Relaxed structures from a DFT study of an As vacancy near the interface of HfO2 on GaAs(110)

They can include metastable forms and reference structures, such as a clean host or a free molecule. Learned potentials proposed many of the starting structures, and made any amorphous part.

A periodic cell (As47Ga48H4Hf39O78, charge -1), relaxed in HSE06:
216
Lattice="11.3358 0 0 0 12.0234 0 -0.0142 0.5917 27.5038" pbc="T T T"
Ga 8.226 2.306 0.09
As 1.239 0.117 0.311
As 6.904 4.398 0.269
Ga 2.809 2.064 0.415
As 1.296 4.056 0.396
Ga 8.697 10.394 0.438
Ga 8.503 6.193 0.589
As 7.321 8.347 0.629
Ga 2.648 10.156 0.562
As 1.269 8.092 0.708
Ga 2.603 6.041 0.776
Ga 5.825 0.223 2.187
As 9.789 2.21 2.183
Ga 11.318 0.257 2.396
As 4.271 2.155 2.395
Ga 11.284 4.124 2.428
Ga 5.633 4.212 2.377
As 4.284 10.279 2.368
As 4.29 6.243 2.48
As 9.924 6.178 2.543
Ga 5.673 8.277 2.478
As 9.922 10.281 2.541
Ga 11.226 8.237 2.684
Ga 8.467 2.197 4.282
As 7.024 0.214 4.36
As 1.386 0.257 4.422
Ga 2.876 2.205 4.413
As 1.422 4.2 4.383
As 7.032 4.192 4.393
Ga 2.826 10.287 4.392
Ga 2.814 6.236 4.457
Ga 8.426 6.201 4.478
As 7.054 8.241 4.483
As 1.424 8.258 4.55
Ga 8.446 10.267 4.492
As 9.866 2.23 6.313
Ga 5.623 0.226 6.395
Ga 11.292 0.238 6.445
As 4.21 2.225 6.448
Ga 5.62 4.23 6.41
Ga 11.298 4.229 6.361
As 9.877 6.24 6.443
As 4.18 10.264 6.435
As 4.212 6.245 6.462
Ga 5.61 8.27 6.461
Ga 11.288 8.254 6.52
As 9.874 10.258 6.488
Ga 8.445 2.227 8.326
As 7.019 0.231 8.415
Ga 2.747 2.22 8.421
As 1.361 4.247 8.353
As 7.045 4.249 8.392
Ga 8.431 6.28 8.433
As 1.321 0.236 8.495
Ga 2.767 6.257 8.457
As 1.333 8.25 8.531
As 7.023 8.292 8.458
Ga 2.745 10.267 8.454
Ga 8.478 10.285 8.521
As 9.869 2.254 10.313
Ga 11.23 4.286 10.297
As 4.152 2.224 10.402
Ga 5.569 4.228 10.352
Ga 5.549 8.29 10.429
Ga 5.572 12.238 10.418
As 4.167 6.258 10.454
As 9.794 6.263 10.452
As 4.104 10.271 10.477
Ga 0.002 0.295 10.612
Ga 11.252 8.261 10.566
As 9.878 10.305 10.573
Ga 8.34 2.229 12.201
As 1.286 4.332 12.258
As 6.849 4.153 12.428
Ga 8.223 6.204 12.372
As 6.921 8.247 12.427
As 7.011 12.236 12.415
Ga 2.878 2.48 12.519
Ga 2.753 6.29 12.505
As 1.336 8.296 12.588
Ga 8.409 10.193 12.564
Ga 2.777 10.358 12.6
As 1.43 0.397 12.718
Ga 4.685 3.895 13.716
As 9.862 2.296 14.117
Ga 11.126 4.449 14.166
Ga 5.463 0.678 14.29
As 9.468 6.207 14.43
Ga 5.519 8.182 14.446
Ga 11.064 8.128 14.466
As 4.258 10.291 14.476
As 4.048 6.149 14.59
Ga 11.08 12.266 14.623
As 9.722 10.218 14.696
H 8.824 2.346 15.213
O 1.015 4.875 15.419
H 6.493 8.313 15.679
O 0.371 7.909 16.283
O 0.049 0.695 16.497
O 7.333 3.353 16.549
O 6.652 12.115 16.637
Hf 8.326 5.004 16.678
Hf 1.744 6.042 16.723
Hf 4.447 11.797 16.8
O 9.987 4.017 16.892
O 2.859 1.092 16.96
O 8.382 8.511 17.289
Hf 10.37 9.102 17.343
O 3.083 4.608 17.435
O 6.565 6.077 17.355
Hf 10.607 2.338 17.613
O 3.303 7.26 17.6
Hf 7.334 10.45 17.559
O 2.822 10.67 17.621
O 5.305 10.048 17.658
Hf 6.767 2.044 17.926
O 9.283 10.832 17.887
Hf 1.364 12.122 17.988
O 4.948 1.162 18.148
O 5.225 3.62 18.071
Hf 4.721 5.648 18.056
O 8.817 1.575 18.191
O 1.213 2.442 18.208
Hf 3.397 2.683 18.328
O 0.682 5.636 18.276
O 8.855 5.912 18.453
Hf 3.682 9.056 18.475
O 0.313 10.228 18.515
Hf 7.424 7.392 18.73
O 10.523 7.932 19.032
O 11.062 0.858 19.228
O 5.29 7.559 19.173
O 7.188 11.763 19.281
O 7.308 9.309 19.436
Hf 9.29 12.005 19.54
Hf 10.642 5.902 19.567
O 10.526 3.492 19.687
O 2.195 0.741 19.833
O 7.179 3.024 19.797
O 2.177 8.949 19.903
O 2.402 3.745 19.988
O 4.936 5.198 20.088
O 4.233 10.288 20.198
O 4.376 2.165 20.299
Hf 0.164 9.138 20.327
Hf 0.859 2.435 20.366
Hf 6.24 10.498 20.649
O 7.355 6.905 20.743
Hf 8.845 3.402 20.921
O 10.105 10.589 20.924
Hf 5.589 3.472 21.041
O 0.694 6.381 21.05
O 8.921 1.286 21.084
O 9.413 5.329 21.122
Hf 5.353 6.854 21.194
Hf 3.534 0.598 21.295
Hf 2.371 5.145 21.497
O 3.383 7.072 21.469
O 5.468 12.119 21.625
O 10.081 8.06 21.661
Hf 3.143 9.146 21.741
O 5.357 8.858 21.864
O 0.256 1.31 22.049
O 1.014 3.711 22.078
O 7.303 4.362 22.123
O 1.148 8.951 22.217
O 4.123 4.236 22.342
O 7.565 10.822 22.272
Hf 8.249 6.3 22.53
O 3.117 11.038 22.587
O 2.923 1.834 22.688
Hf 9.28 9.624 22.688
O 6.025 2.322 22.785
Hf 9.784 0.956 22.899
O 9.409 3.048 22.866
Hf 0.26 7.24 23.014
O 5.971 6.53 23.133
O 1.865 5.92 23.345
O 7.819 8.305 23.297
Hf 6.351 12.282 23.407
O 10.041 6.063 23.566
Hf 1.055 2.448 23.706
O 10.122 11.173 23.756
Hf 5.889 8.656 23.887
Hf 4.287 3.037 24.025
Hf 7.663 3.201 23.997
O 3.592 8.842 23.955
O 8.006 1.144 24.052
O 10.298 8.616 24.144
O 5.635 10.605 24.306
O 4.69 0.938 24.507
O 7.889 5.338 24.457
O 10.832 1.476 24.613
Hf 3.507 11.37 24.564
O 1.807 12.403 24.724
O 0.247 4.262 24.842
O 4.076 5.057 24.835
O 2.477 3.243 24.868
O 6.004 3.561 25.039
O 0.91 7.281 25.143
Hf 2.083 5.287 25.243
Hf 5.898 5.697 25.161
Hf 9.879 5.108 25.342
O 0.978 9.87 25.34
Hf 0.041 11.686 25.402
O 5.775 7.63 25.534
Hf 2.569 8.552 25.65
O 8.881 3.405 25.8
Hf 10.743 8.589 26.04
O 3.441 10.313 26.323
O 3.126 6.802 26.424
O 9.746 6.802 26.539
O 10.016 10.448 26.569
H 3.889 2.596 26.793
H 6.403 8.898 26.942
As 7.036 0.74 27.496

A periodic cell (As47Ga48H4Hf39O78, charge -2, net moment 1 μB), relaxed in HSE06:
216
Lattice="11.3358 0 0 0 12.0234 0 -0.0142 0.5917 27.5038" pbc="T T T"
Ga 8.222 2.308 0.059
As 1.23 0.104 0.332
As 6.896 4.396 0.266
Ga 2.798 2.053 0.415
As 1.288 4.047 0.38
Ga 8.704 10.385 0.43
Ga 8.51 6.183 0.578
As 7.325 8.338 0.645
Ga 2.645 10.149 0.587
As 1.266 8.077 0.713
Ga 2.602 6.027 0.772
Ga 5.824 0.212 2.192
As 9.774 2.2 2.183
Ga 11.299 0.243 2.409
As 4.262 2.141 2.393
Ga 11.283 4.105 2.427
Ga 5.629 4.198 2.38
As 4.282 10.264 2.387
As 4.278 6.225 2.489
As 9.917 6.158 2.545
Ga 5.668 8.258 2.492
As 9.91 10.261 2.546
Ga 11.219 8.219 2.691
Ga 8.458 2.179 4.291
As 1.373 0.233 4.428
As 7.013 0.194 4.369
Ga 2.866 2.183 4.41
As 1.405 4.174 4.397
As 7.015 4.171 4.406
Ga 2.818 10.264 4.412
Ga 2.797 6.209 4.468
Ga 8.416 6.175 4.484
As 7.039 8.213 4.5
Ga 8.431 10.242 4.499
As 1.41 8.235 4.561
As 9.848 2.201 6.328
Ga 5.613 0.199 6.412
As 4.191 2.192 6.442
Ga 5.598 4.199 6.43
Ga 11.279 4.2 6.385
Ga 11.276 0.207 6.452
As 4.178 6.211 6.481
As 9.857 6.209 6.456
Ga 5.589 8.224 6.482
Ga 11.269 8.227 6.534
As 4.171 10.232 6.454
As 9.852 10.226 6.497
Ga 8.422 2.195 8.347
As 7.003 0.19 8.432
Ga 2.727 2.194 8.415
As 1.333 4.212 8.384
As 7.007 4.203 8.424
As 1.29 0.204 8.498
Ga 2.729 6.23 8.487
Ga 8.426 6.21 8.465
As 7 8.224 8.478
Ga 2.729 10.243 8.474
Ga 8.429 10.226 8.521
As 1.301 8.237 8.552
As 9.828 2.214 10.343
As 4.109 2.186 10.387
Ga 5.52 4.187 10.4
Ga 11.292 4.189 10.408
As 4.147 6.227 10.469
As 9.83 6.194 10.469
Ga 5.518 8.268 10.453
As 4.09 10.257 10.493
Ga 5.571 12.245 10.458
Ga 11.2 8.229 10.586
As 9.752 10.248 10.604
Ga 11.215 12.224 10.563
Ga 8.274 2.235 12.226
As 1.432 4.098 12.35
As 6.872 4.222 12.425
Ga 8.245 6.237 12.358
Ga 2.79 6.139 12.543
As 6.894 8.266 12.451
As 6.783 0.346 12.588
Ga 2.953 2.063 12.591
As 1.313 8.149 12.583
Ga 2.671 10.243 12.568
Ga 8.24 10.31 12.618
As 1.257 12.241 12.618
As 9.836 2.261 14.137
Ga 4.814 1.226 14.18
Ga 11.169 4.386 14.159
Ga 5.179 3.843 14.31
As 9.489 6.149 14.421
Ga 11.036 8.094 14.451
Ga 5.469 8.251 14.455
As 4.055 10.268 14.52
As 4.084 6.163 14.625
Ga 11.035 12.21 14.609
As 9.67 10.178 14.713
H 8.813 2.31 15.248
O 0.998 4.861 15.462
H 6.459 8.431 15.682
O 0.399 7.886 16.267
O 0.088 0.681 16.476
O 7.247 3.427 16.628
Hf 8.334 5.036 16.709
Hf 1.767 6.082 16.68
Hf 4.515 11.871 16.732
O 6.71 12.163 16.689
O 9.957 4.01 16.917
O 2.881 1.112 16.958
O 8.412 8.514 17.29
Hf 10.401 9.106 17.329
O 3.203 4.605 17.363
O 6.559 6.114 17.409
Hf 7.369 10.477 17.546
Hf 10.654 2.324 17.575
O 2.865 10.706 17.604
O 3.292 7.299 17.663
O 5.345 10.104 17.652
Hf 6.863 2.005 17.939
O 9.319 10.822 17.916
O 4.978 1.326 18.029
Hf 1.411 12.125 17.975
O 8.881 1.542 18.14
Hf 4.706 5.752 18.118
O 1.247 2.464 18.193
Hf 3.4 2.742 18.305
O 0.771 5.633 18.271
O 5.272 3.759 18.549
O 8.884 5.943 18.456
Hf 3.715 9.128 18.484
O 0.355 10.218 18.495
Hf 7.457 7.435 18.741
O 10.563 7.922 19.009
O 11.094 0.878 19.206
O 5.321 7.644 19.19
O 7.221 11.819 19.288
O 7.356 9.352 19.447
Hf 10.699 5.886 19.543
Hf 9.34 12.01 19.553
O 10.562 3.517 19.682
O 2.197 0.738 19.841
O 7.278 2.952 19.811
O 2.213 8.995 19.919
O 2.44 3.75 19.959
O 4.641 5.394 20.184
O 4.25 10.355 20.205
O 4.391 2.112 20.306
Hf 0.197 9.124 20.31
Hf 0.89 2.454 20.36
Hf 6.274 10.551 20.646
O 7.351 6.903 20.732
Hf 5.549 3.572 20.775
Hf 8.883 3.424 20.935
O 10.155 10.586 20.907
O 0.742 6.425 21.012
O 9.003 1.304 21.09
O 9.454 5.361 21.107
Hf 5.362 6.968 21.232
Hf 3.542 0.591 21.302
Hf 2.472 5.19 21.455
O 3.396 7.176 21.593
O 5.478 12.124 21.647
O 10.095 8.066 21.651
Hf 3.144 9.205 21.768
O 5.382 8.941 21.889
O 1.081 3.749 22.042
O 7.299 4.401 22.049
O 0.282 1.353 22.05
O 1.152 8.98 22.224
O 4.162 4.218 22.287
O 7.615 10.866 22.255
Hf 8.276 6.32 22.508
O 3.129 11.07 22.634
O 2.931 1.845 22.686
O 6.071 2.346 22.745
Hf 9.318 9.647 22.675
Hf 9.816 0.992 22.927
O 9.433 3.094 22.881
Hf 0.288 7.241 22.992
O 5.992 6.58 23.136
O 1.888 5.92 23.313
O 7.844 8.338 23.278
Hf 6.383 12.33 23.401
O 10.064 6.078 23.553
Hf 1.094 2.498 23.682
O 10.159 11.197 23.752
Hf 7.635 3.234 23.925
Hf 5.928 8.702 23.912
Hf 4.331 3.055 23.951
O 3.632 8.908 24.001
O 8.039 1.186 24.056
O 10.323 8.628 24.131
O 5.697 10.645 24.338
O 7.9 5.35 24.418
O 4.724 0.968 24.495
O 10.889 1.499 24.616
Hf 3.563 11.382 24.599
O 2.529 3.269 24.844
O 0.279 4.274 24.817
O 4.103 5.103 24.77
O 1.856 12.392 24.771
O 6.014 3.587 25.025
Hf 5.916 5.718 25.146
O 0.942 7.288 25.124
Hf 2.118 5.305 25.213
Hf 9.896 5.099 25.319
O 0.993 9.87 25.358
Hf 0.081 11.701 25.408
O 5.817 7.652 25.542
Hf 2.587 8.567 25.67
O 8.886 3.425 25.796
Hf 10.755 8.591 26.027
O 3.148 6.803 26.425
O 3.461 10.321 26.362
O 9.753 6.795 26.521
O 10.023 10.442 26.562
H 3.87 2.566 26.794
H 6.396 8.89 26.967
As 7.039 0.732 27.497

A periodic cell (As47Ga48H4Hf39O78, charge -2, net moment 1 μB), relaxed in HSE06:
216
Lattice="11.3358 0 0 0 12.0234 0 -0.0142 0.5917 27.5038" pbc="T T T"
Ga 8.223 2.308 0.062
As 1.232 0.106 0.333
As 6.898 4.397 0.265
Ga 2.8 2.055 0.418
As 1.291 4.049 0.381
Ga 8.706 10.387 0.433
Ga 8.509 6.184 0.577
As 7.327 8.342 0.643
Ga 2.645 10.148 0.586
As 1.266 8.077 0.712
Ga 2.605 6.028 0.772
Ga 5.825 0.219 2.19
As 9.778 2.207 2.181
Ga 11.304 0.252 2.411
As 4.264 2.149 2.397
Ga 11.284 4.114 2.425
Ga 5.631 4.205 2.379
As 4.283 10.272 2.385
As 4.283 6.234 2.486
As 9.917 6.166 2.543
Ga 5.672 8.267 2.49
As 9.914 10.27 2.548
Ga 11.22 8.226 2.689
Ga 8.462 2.191 4.287
As 1.376 0.248 4.432
As 7.016 0.207 4.366
Ga 2.869 2.197 4.416
As 1.41 4.19 4.391
As 7.02 4.183 4.401
Ga 2.819 10.278 4.409
Ga 2.803 6.225 4.465
Ga 8.418 6.189 4.483
As 7.043 8.228 4.499
Ga 8.436 10.256 4.5
As 1.413 8.248 4.558
As 9.853 2.22 6.323
Ga 5.612 0.217 6.404
Ga 5.604 4.218 6.424
Ga 11.284 4.22 6.376
Ga 11.28 0.227 6.458
As 4.193 2.213 6.45
As 4.19 6.233 6.475
As 9.861 6.228 6.453
Ga 11.273 8.245 6.531
Ga 5.595 8.251 6.482
As 9.857 10.247 6.499
As 4.17 10.252 6.452
Ga 8.428 2.218 8.341
As 7.003 0.218 8.423
Ga 2.73 2.215 8.43
As 1.339 4.237 8.373
As 7.019 4.232 8.41
As 1.298 0.226 8.508
Ga 2.741 6.252 8.478
Ga 8.421 6.25 8.457
As 1.306 8.251 8.546
As 7.004 8.264 8.48
Ga 2.729 10.261 8.474
Ga 8.445 10.263 8.529
As 9.843 2.243 10.331
Ga 5.551 0.228 10.428
As 4.119 2.217 10.405
Ga 5.541 4.212 10.382
Ga 11.252 4.25 10.36
As 4.151 6.248 10.463
As 9.796 6.236 10.473
Ga 5.524 8.286 10.458
As 4.084 10.27 10.496
Ga 11.276 0.26 10.611
Ga 11.207 8.257 10.581
As 9.801 10.291 10.6
Ga 8.291 2.255 12.207
As 1.357 4.22 12.302
As 6.824 4.188 12.445
Ga 8.206 6.211 12.376
As 6.889 0.29 12.487
Ga 2.755 6.229 12.52
As 6.883 8.252 12.469
Ga 2.979 2.322 12.631
As 1.311 8.238 12.58
Ga 8.301 10.248 12.603
Ga 2.715 10.32 12.612
As 1.358 0.342 12.683
As 9.833 2.272 14.127
Ga 4.845 3.769 14.069
Ga 5.177 0.984 14.237
Ga 11.138 4.41 14.156
As 9.466 6.167 14.432
Ga 11.039 8.101 14.449
Ga 5.443 8.224 14.48
As 4.188 10.323 14.484
As 4.019 6.17 14.603
Ga 11.061 12.236 14.613
As 9.691 10.197 14.713
H 8.8 2.324 15.228
O 0.984 4.827 15.463
H 6.438 8.37 15.709
O 0.393 7.869 16.265
O 0.078 0.683 16.486
O 7.245 3.389 16.653
Hf 8.31 5.01 16.708
Hf 1.762 6.058 16.667
O 6.703 12.138 16.685
Hf 4.491 11.831 16.757
O 9.946 3.998 16.917
O 2.871 1.088 16.96
O 8.403 8.504 17.286
Hf 10.396 9.089 17.327
O 3.201 4.582 17.355
O 6.548 6.093 17.415
Hf 7.366 10.457 17.548
Hf 10.647 2.322 17.59
O 2.856 10.685 17.615
O 3.285 7.274 17.666
O 5.336 10.095 17.685
O 9.313 10.806 17.918
O 4.968 1.302 18.037
Hf 6.857 1.977 17.96
Hf 1.398 12.113 17.981
Hf 4.697 5.729 18.123
O 8.88 1.525 18.15
O 1.244 2.45 18.2
Hf 3.394 2.721 18.31
O 0.769 5.618 18.268
O 8.874 5.925 18.451
Hf 3.704 9.099 18.492
O 0.348 10.2 18.495
O 5.262 3.74 18.561
Hf 7.451 7.418 18.739
O 10.552 7.905 19.008
O 11.092 0.861 19.215
O 5.314 7.632 19.192
O 7.215 11.808 19.287
Hf 10.694 5.87 19.535
O 7.356 9.336 19.451
Hf 9.336 11.994 19.556
O 10.558 3.5 19.681
O 2.195 0.725 19.843
O 7.27 2.933 19.823
O 2.206 8.974 19.922
O 2.437 3.737 19.962
O 4.632 5.382 20.189
O 4.236 10.342 20.215
O 4.385 2.097 20.314
Hf 0.19 9.104 20.311
Hf 0.888 2.44 20.366
Hf 6.264 10.536 20.643
O 7.346 6.887 20.73
Hf 5.541 3.559 20.782
Hf 8.878 3.411 20.938
O 10.153 10.569 20.909
O 0.735 6.415 21.009
O 9.001 1.289 21.093
O 9.451 5.347 21.104
Hf 5.357 6.957 21.234
Hf 3.536 0.576 21.306
Hf 2.467 5.18 21.455
O 3.392 7.165 21.596
O 5.473 12.111 21.648
O 10.087 8.052 21.653
Hf 3.138 9.193 21.773
O 5.378 8.929 21.89
O 1.078 3.737 22.045
O 0.28 1.34 22.056
O 7.297 4.391 22.053
O 1.145 8.969 22.225
O 4.156 4.206 22.291
O 7.609 10.853 22.252
Hf 8.274 6.309 22.506
O 3.122 11.058 22.642
O 2.928 1.832 22.691
O 6.067 2.336 22.748
Hf 9.313 9.637 22.676
Hf 9.812 0.982 22.93
O 9.43 3.083 22.883
Hf 0.283 7.23 22.992
O 5.988 6.57 23.137
O 1.882 5.909 23.313
O 7.84 8.327 23.278
Hf 6.381 12.319 23.401
O 10.061 6.066 23.552
Hf 1.091 2.487 23.687
O 10.155 11.187 23.754
Hf 7.632 3.225 23.928
Hf 5.925 8.693 23.913
Hf 4.328 3.045 23.955
O 3.631 8.892 24
O 8.035 1.175 24.057
O 10.319 8.617 24.133
O 5.693 10.636 24.338
O 7.898 5.341 24.419
O 4.724 0.96 24.499
O 10.884 1.49 24.62
Hf 3.559 11.379 24.603
O 2.526 3.261 24.848
O 0.276 4.266 24.821
O 4.1 5.094 24.772
O 1.853 12.39 24.775
O 6.012 3.579 25.027
Hf 5.914 5.711 25.147
O 0.94 7.281 25.124
Hf 2.115 5.298 25.214
Hf 9.893 5.093 25.32
O 0.991 9.864 25.355
Hf 0.078 11.694 25.411
O 5.818 7.644 25.544
Hf 2.584 8.56 25.669
O 8.884 3.418 25.797
Hf 10.754 8.585 26.027
O 3.147 6.798 26.424
O 3.459 10.315 26.361
O 9.752 6.79 26.521
O 10.024 10.438 26.564
H 3.875 2.569 26.8
H 6.401 8.901 26.962
As 7.04 0.734 27.497

A periodic cell (As47Ga48H4Hf39O78, charge -3), relaxed in HSE06:
216
Lattice="11.3358 0 0 0 12.0234 0 -0.0142 0.5917 27.5038" pbc="T T T"
As 7.056 0.14 -0.003
Ga 8.225 2.31 0.054
As 1.232 0.102 0.331
As 6.896 4.397 0.259
Ga 2.802 2.052 0.419
As 1.294 4.046 0.379
Ga 8.709 10.383 0.428
Ga 8.514 6.179 0.573
As 7.329 8.336 0.642
Ga 2.649 10.146 0.582
As 1.266 8.076 0.707
Ga 2.606 6.028 0.767
Ga 5.829 0.212 2.2
As 9.777 2.2 2.183
Ga 11.304 0.242 2.411
As 4.264 2.141 2.399
Ga 11.289 4.103 2.428
Ga 5.634 4.198 2.379
As 4.284 10.264 2.386
As 4.28 6.225 2.487
As 9.92 6.157 2.541
Ga 5.673 8.257 2.493
As 9.912 10.261 2.547
Ga 11.223 8.218 2.689
Ga 8.464 2.179 4.298
As 1.374 0.233 4.432
As 7.015 0.196 4.379
Ga 2.87 2.182 4.423
As 1.408 4.174 4.399
As 7.018 4.171 4.405
Ga 2.822 10.265 4.417
Ga 2.801 6.21 4.472
Ga 8.421 6.176 4.486
As 7.041 8.214 4.503
Ga 8.435 10.243 4.506
As 1.411 8.236 4.56
As 9.849 2.201 6.337
Ga 5.616 0.201 6.432
Ga 5.601 4.198 6.436
Ga 11.283 4.2 6.393
Ga 11.28 0.208 6.465
As 4.189 2.192 6.457
As 4.18 6.211 6.484
As 9.86 6.21 6.456
Ga 5.591 8.226 6.492
Ga 11.271 8.231 6.539
As 4.173 10.235 6.459
As 9.851 10.229 6.505
Ga 2.734 2.193 8.449
Ga 8.424 2.191 8.366
As 1.335 4.211 8.391
As 7.007 4.203 8.425
As 1.291 0.204 8.512
As 6.994 0.194 8.458
Ga 2.729 6.234 8.497
Ga 8.421 6.215 8.467
As 1.307 8.246 8.549
As 6.996 8.227 8.488
Ga 2.74 10.249 8.493
Ga 8.425 10.232 8.537
As 4.109 2.189 10.427
As 9.826 2.206 10.363
Ga 5.522 4.193 10.411
Ga 11.274 4.193 10.409
As 4.144 6.233 10.475
As 9.833 6.207 10.458
Ga 5.517 8.277 10.477
As 4.086 10.26 10.517
Ga 5.571 12.243 10.51
Ga 11.204 8.238 10.587
As 9.744 10.247 10.617
Ga 11.224 12.214 10.594
Ga 8.243 2.218 12.238
As 1.411 4.115 12.341
Ga 8.244 6.259 12.338
As 6.891 4.248 12.414
Ga 2.766 6.157 12.548
As 6.874 8.265 12.485
As 1.31 8.172 12.575
Ga 8.199 10.328 12.626
As 1.288 12.235 12.637
As 6.742 0.35 12.658
Ga 2.946 2.107 12.65
Ga 2.731 10.238 12.665
As 9.833 2.256 14.137
Ga 5.137 3.897 14.24
Ga 11.154 4.389 14.152
Ga 4.736 1.408 14.361
As 9.479 6.153 14.411
Ga 11.034 8.093 14.44
Ga 5.426 8.205 14.509
As 4.07 6.143 14.615
As 4.058 10.152 14.609
Ga 11.044 12.206 14.598
As 9.664 10.179 14.714
H 8.818 2.301 15.257
O 0.981 4.848 15.465
H 6.471 8.333 15.701
O 0.394 7.873 16.262
O 0.085 0.682 16.474
O 7.254 3.425 16.631
Hf 8.33 5.036 16.7
Hf 1.767 6.084 16.655
Hf 4.511 11.886 16.686
O 6.734 12.179 16.686
O 9.958 4.017 16.925
O 2.871 1.127 16.968
O 8.42 8.506 17.28
Hf 10.402 9.104 17.312
O 3.202 4.599 17.353
O 6.559 6.107 17.41
Hf 7.367 10.476 17.513
Hf 10.651 2.322 17.562
O 2.857 10.728 17.618
O 3.289 7.289 17.665
O 5.358 10.108 17.657
Hf 6.863 1.989 17.92
O 9.315 10.815 17.915
O 4.977 1.327 18.024
Hf 1.409 12.133 17.973
O 8.885 1.541 18.14
Hf 4.699 5.754 18.105
O 1.239 2.469 18.195
Hf 3.4 2.742 18.291
O 0.783 5.64 18.265
Hf 3.713 9.138 18.442
O 8.884 5.943 18.452
O 0.35 10.216 18.49
O 5.268 3.766 18.556
Hf 7.459 7.436 18.728
O 10.566 7.917 19
O 11.089 0.88 19.205
O 5.325 7.646 19.184
O 7.22 11.824 19.278
O 7.37 9.351 19.441
Hf 10.701 5.878 19.524
Hf 9.336 12.006 19.542
O 10.56 3.52 19.681
O 2.186 0.738 19.849
O 7.275 2.946 19.806
O 2.216 8.988 19.903
O 2.438 3.748 19.954
O 4.617 5.4 20.179
O 4.245 10.358 20.19
O 4.388 2.11 20.305
Hf 0.199 9.123 20.291
Hf 0.887 2.454 20.351
Hf 6.269 10.552 20.615
O 7.349 6.898 20.723
Hf 5.544 3.576 20.752
Hf 8.879 3.42 20.924
O 10.158 10.584 20.903
O 0.741 6.417 21.007
O 9.001 1.301 21.087
O 9.453 5.358 21.099
Hf 5.359 6.973 21.212
Hf 3.541 0.588 21.293
Hf 2.477 5.19 21.442
O 3.395 7.178 21.596
O 10.092 8.062 21.643
O 5.477 12.118 21.638
Hf 3.143 9.205 21.743
O 5.378 8.943 21.878
O 0.283 1.352 22.049
O 1.087 3.747 22.04
O 7.297 4.398 22.042
O 1.153 8.978 22.211
O 7.614 10.863 22.24
O 4.164 4.211 22.28
Hf 8.277 6.317 22.493
O 3.128 11.065 22.625
O 2.933 1.838 22.687
O 6.075 2.338 22.743
Hf 9.318 9.647 22.66
Hf 9.817 0.992 22.919
O 9.433 3.093 22.876
Hf 0.289 7.24 22.976
O 5.99 6.58 23.124
O 1.889 5.918 23.306
O 7.844 8.337 23.268
Hf 6.389 12.323 23.386
O 10.066 6.078 23.545
Hf 1.097 2.497 23.674
O 10.16 11.196 23.745
Hf 4.333 3.049 23.94
Hf 7.632 3.229 23.914
Hf 5.929 8.7 23.896
O 3.634 8.913 23.998
O 8.041 1.181 24.051
O 10.322 8.628 24.122
O 5.704 10.641 24.332
O 7.901 5.346 24.407
O 4.728 0.96 24.487
O 10.894 1.497 24.612
Hf 3.568 11.374 24.587
O 2.532 3.267 24.84
O 0.28 4.272 24.814
O 4.103 5.103 24.761
O 1.86 12.383 24.77
O 6.014 3.587 25.017
Hf 5.917 5.719 25.127
O 0.942 7.287 25.117
Hf 2.119 5.304 25.203
Hf 9.894 5.097 25.307
O 0.992 9.867 25.352
Hf 0.082 11.7 25.399
O 5.821 7.651 25.53
Hf 2.587 8.565 25.661
O 8.887 3.424 25.792
Hf 10.755 8.588 26.014
O 3.148 6.802 26.419
O 3.461 10.319 26.357
O 9.754 6.791 26.512
O 10.024 10.44 26.556
H 3.873 2.564 26.798
H 6.403 8.887 26.96
